Calculated properties

[HSE06 ΔSCF on r2SCAN+rVV10 geometries] clean wurtzite ZnO(101̄0), surface Zn atom (bonded to 3 O, and to N of the adsorbate; 0.1 Å above the adsorbate-free surface's top heavy atom; one of 2 alike) beside the adsorbed product of the step Hf(NEtMe)4 → Hf(NEtMe)3* + NEtMe*, 0.75 nm⁻² coverage (remark: its lab check passed, but had no case like this; its calibration, in a metal, may not carry over; the product may have lower forms): Zn 2p3/2 core-electron binding energy (CEBE) from the adsorbate-free substrate's vacuum level on a scale anchored to one measured line = 1026.10 eV
[HSE06 ΔSCF on r2SCAN+rVV10 geometries] amorphous InGaZnO4 with 6.9 OH per nm², surface Zn atom (bonded to 5 O; 1.3 Å below the adsorbate-free surface's top heavy atom) beside the adsorbed product of the step O-H* + O-GaMe2* → (O)2GaMe* + CH4 (earlier: GaMe3 binds at O-H and loses Me as CH4), coverage 0.86 per nm² (remark: its lab check passed, but had no case like this; one small patch, and a learned potential made the glass; the surface is metastable, as it has a lower form; its calibration, in a metal, may not carry over; the product may have lower forms): Zn 2p3/2 core-electron binding energy (CEBE) from the adsorbate-free substrate's vacuum level on a scale anchored to one measured line = 1026.18 eV